Calculated properties

* CuBaF4 (Cmc21, orthorhombic), V_Ba× center, 24-atom cell: GGA-PBEsol (remark: doubtful) average outward breathing displacement of the defect's nearest neighbours 0.148 Å, greatest distance moved by any host atom 0.283 Å
* barium triselenide (P-421m, tetragonal), V_Se× center (6-fold site), 32-atom cell, Se-rich: GGA-PBEsol E_form 0.89 eV
* MgZnO2 (C2/m), (010) surface, 7.5 Å film: GGA-PBEsol ionization energy 4.82 eV
* O'3-sodium nickel oxide(100) surface (C2/m, monoclinic), 7.5 Å film: r²SCAN CBM depth below vacuum 5.56 eV
* L12 Ni3Pt: EAM (force field) longitudinal sound velocity vl (polycrystalline) 4.757 km/s, polycrystalline shear wave velocity 2.283 km/s, Debye temperature (elastic) 339.0 K
* indium arsenide, (110) film, about 9 Å thick: GGA-PBE a-axis lattice constant 4.375 Å, b lattice parameter 6.187 Å, average nearest-neighbor distance 2.659 Å, thickness between the outermost atoms 7.124 Å
* B4 magnesium oxide, V_Mg× center, 36-atom cell: GGA-PBE average outward breathing displacement of the defect's nearest neighbours 0.248 Å, greatest distance moved by any host atom 0.316 Å
* L12 ZnPt3(111) surface (Pm-3m, cubic), 4.5 Å film: r²SCAN+rVV10 electronic DOS in a window of about ±0.2 eV centered on the Fermi energy 0.915 states/eV per atom
* MgBrI (P3m1), sheet, 3 layers: HSE06@PBE (remark: doubtful) ionization energy 6.78 eV
* GaCsS2-mC16: GGA-PBEsol hole effective mass (harmonic mean over directions) 1.952 m0, G_Hill 7.88 GPa, Hill-averaged Young's modulus 20.28 GPa, polycrystalline Poisson's ratio ν (Hill average) 0.287, longitudinal sound velocity vl (polycrystalline) 2.689 km/s, polycrystalline shear wave velocity 1.469 km/s
* Au (Fm-3m), (001) surface, 6.1 Å film: LDA electronic DOS in a window of about ±0.2 eV centered on the Fermi energy 0.315 states/eV per atom
* HfZrTi2O8 (P2): rSCAN calculated largest energy gap near the Fermi level 3.065 eV, calculated E_LUMO − E_HOMO 3.065 eV